DFT results

DFT-r2SCAN gives Y<sub>2</sub>ZnGeO<sub>6</sub> (space group Ibca) a ΔE<sub>f</sub> of -2.82 eV atom⁻¹.

DFT-r2SCAN gives ZrGeSiO<sub>6</sub> (space group P312) a ΔE<sub>f</sub> of -2.79 eV atom⁻¹.